{"formula": "NaAuSe2(010) slab", "sg": "#14", "case": "4.2 Å film", "xc": "GGA-PBEsol", "specific surface energy [J/m2]": 0.36}
{"formula": "Rh3Sn4(10-11) slab", "sg": "#166", "case": "10.5 Å film", "xc": "PET-OMAD-S (machine-learned potential)", "specific surface energy [J/m2]": 0.98}
{"formula": "BeZn2Te3(11-20) slab", "sg": "#156", "case": "4.2 Å film", "xc": "HSE", "specific surface energy [J/m2]": 0.22}
{"formula": "NpBr3", "sg": "P63/m", "case": "(0001) surface, 8.7 Å film", "xc": "LDA+U", "remark": "doubtful: it includes the strain energy of another functional's geometry", "specific surface energy [J/m2]": 0.47}
{"formula": "BeGeN2(100) slab", "sg": "#33", "case": "10.3 Å film", "xc": "HSE", "specific surface energy [J/m2]": 2.18}
{"formula": "MoPt5(010) slab", "sg": "#65", "case": "11.8 Å film", "xc": "MACE-MPA-0 (machine-learned potential)", "specific surface energy [J/m2]": 1.63}
{"formula": "Mg2Nb2O7", "sg": "C2/m", "case": "(110) surface, 10.4 Å film", "xc": "r2SCAN+SOC", "remark": "doubtful: it includes the strain energy of another functional's geometry", "specific surface energy [J/m2]": 0.71}
{"formula": "Au3In3Sn2(110) slab", "sg": "#25", "case": "9.5 Å film", "xc": "HSE", "remark": "doubtful: it includes the strain energy of another functional's geometry", "specific surface energy [J/m2]": 0.38}
{"formula": "cation-ordered orthorhombic zinc titanium nitride(010) slab", "case": "16.2 Å film", "xc": "LDA", "remark": "doubtful: it includes the strain energy of another functional's geometry", "specific surface energy [J/m2]": 1.90}
{"formula": "MnCO3 (manganese(II) carbonate)", "sg": "#13", "case": "(001) surface, 11.6 Å film", "xc": "GGA-PBEsol", "remark": "not the ground state", "specific surface energy [J/m2]": 0.42}
{"formula": "CdSnO3 (cadmium metastannate)", "sg": "#161", "case": "(11-20) surface, 8.3 Å film", "xc": "MACE-MPA-0 (machine-learned potential)", "specific surface energy [J/m2]": 1.04}
{"formula": "Ir4Rh4Ni(110) slab", "sg": "#139", "case": "11.3 Å film", "xc": "PET-OMat-S (machine-learned potential)", "specific surface energy [J/m2]": 2.52}
{"formula": "NbVSb4", "sg": "Cm", "case": "(010) surface, 3.6 Å film", "xc": "vdW-DF2", "remark": "doubtful: it includes the strain energy of another functional's geometry", "specific surface energy [J/m2]": 0.50}
{"formula": "InAu2Sb(11-20) slab", "sg": "#166", "case": "10.4 Å film", "xc": "r²SCAN", "remark": "doubtful: the cell's symmetry or starting geometry may have kept it from a lower structure", "specific surface energy [J/m2]": 0.66}
{"formula": "CaPtSi(001) slab", "sg": "#198", "case": "9.5 Å film", "xc": "HSE", "remark": "doubtful: it includes the strain energy of another functional's geometry", "specific surface energy [J/m2]": 1.37}
{"formula": "Ti3Te(111) slab", "sg": "#221", "case": "11.8 Å film", "xc": "GGA-PBEsol", "specific surface energy [J/m2]": 1.33}
{"formula": "In2Te3 (diindium tritelluride)", "sg": "#167", "case": "(0001) surface, 10.0 Å film", "xc": "SevenNet-l3i5 (machine-learned potential)", "remark": "doubtful: the cells may differ in a second way, such as a distortion that only some of them made, so their differences needn't come from the stated change", "specific surface energy [J/m2]": -0.09}
{"formula": "CaSiN2 (calcium silicon nitride)", "sg": "#122", "case": "(110) surface, 7.4 Å film", "xc": "MS1", "remark": "doubtful: it includes the strain energy of another functional's geometry", "specific surface energy [J/m2]": 1.47}
{"formula": "SnHg3Se4", "sg": "I-42m", "case": "(100) surface, 12.5 Å film", "xc": "PET-OMAD-S (machine-learned potential)", "specific surface energy [J/m2]": 0.29}
{"formula": "Pt4PdNi5(110) slab", "sg": "#123", "case": "7.6 Å film", "xc": "EAM (force field)", "specific surface energy [J/m2]": 2.31}
{"formula": "RhPt2B(100) slab", "sg": "#59", "case": "6.9 Å film", "xc": "SG4", "remark": "doubtful: it includes the strain energy of another functional's geometry", "specific surface energy [J/m2]": 2.48}
{"formula": "MgNi2Cu3(0001) slab", "sg": "#166", "case": "18.8 Å film", "xc": "BEEF-vdW", "remark": "doubtful: it includes the strain energy of another functional's geometry", "specific surface energy [J/m2]": 1.09}
{"formula": "Hf6Si2P(10-10) slab", "sg": "#189", "case": "18.6 Å film", "xc": "r²SCAN", "specific surface energy [J/m2]": 2.31}
{"formula": "Ag2Cu7", "sg": "I4/mmm", "case": "(110) surface, 5.8 Å film", "xc": "GGA-PBEsol", "specific surface energy [J/m2]": 1.54}
{"formula": "Zr3Pt2AuAl3(10-10) slab", "sg": "#189", "case": "17.7 Å film", "xc": "LDA", "remark": "doubtful: it includes the strain energy of another functional's geometry", "specific surface energy [J/m2]": 2.38}
{"formula": "marcasite-type osmium ditelluride(010) slab", "case": "9.6 Å film", "xc": "GGA-PBEsol", "specific surface energy [J/m2]": 1.28}
{"formula": "BaZnO2 (barium zincate)", "sg": "#33", "case": "(010) surface, 7.3 Å film", "xc": "PBEsol+D3(BJ)", "remark": "doubtful: it includes the strain energy of another functional's geometry", "specific surface energy [J/m2]": 1.05}
{"formula": "HfNb2Sb(001) slab", "sg": "#63", "case": "7.1 Å film", "xc": "HSE", "remark": "doubtful: it includes the strain energy of another functional's geometry", "specific surface energy [J/m2]": 2.00}
{"formula": "CoNiAl3", "sg": "Imm2", "case": "(010) surface, 7.3 Å film", "xc": "GGA-PBEsol", "specific surface energy [J/m2]": 1.98}
{"formula": "LaTaO4 (lanthanum tantalate)", "sg": "#88", "case": "(101) surface, 9.7 Å film", "xc": "r²SCAN", "specific surface energy [J/m2]": 1.05}
{"formula": "Ag3Cu7(101) slab", "sg": "#123", "case": "11.2 Å film", "xc": "GGA-PBEsol", "specific surface energy [J/m2]": 1.58}
{"formula": "Y2ScIn2(100) slab", "sg": "#127", "case": "11.7 Å film", "xc": "HSE", "remark": "doubtful: it includes the strain energy of another functional's geometry", "specific surface energy [J/m2]": 1.42}